Simulation summary

| crystal | symmetry | system | theory | remark | result |
|---|---|---|---|---|---|
| titanium niobium oxide (TiNbO₄) | - | (110)-cut slab, ~7 Å thick ({100} of the parent tetragonal lattice) | GGA-PBEsol | - | WF 4.5 eV |
| trigonal La₂Pd₄InAl intermetallic | P3̄m1 | Cd(In) center, sublattice concentration 1/4 | HSE | doubtful: it includes the strain energy of another functional's geometry | ΔE_sub 0.6 eV |
| hexagonal strontium gold arsenide (SrAuAs) | P6̄m2 | (112̄0) face, 8.9 Å slab | HSE | - | ionization potential 3.9 eV |
| rhombohedral SrCaPtAl intermetallic | R3m | (112̄0) face, 12.9 Å slab | r²SCAN | - | N(E) within ~0.2 eV of E_F 0.784 states/eV per atom |
| monoclinic Nb₃WMo₆ intermetallic | P2₁/m | (1 0 0) face, 15.0 Å slab | GGA-PBEsol | - | WF 3.7 eV |
| monoclinic iron arsenide (FeAs₄) | C2/m | S(As) center (next to 3 As and 1 Fe), sublattice concentration 1/24 | GGA-PBEsol | doubtful: the reference from which the result counts may be unsound | ΔE_sub 0.3 eV |
| Pt2Ge | I4/mmm | neutral Ge vacancy, 24-atom cell | HSE | - | N(E) within ~0.4 eV of E_F 0.289 states/eV per atom |
| tetragonal Rb₂GeCl₄Br₂ | I4/mmm | neutral V(Rb) center, 36 atoms per supercell, pure elements as reference | GGA-PBEsol | - | defect formation energy 4.9 eV |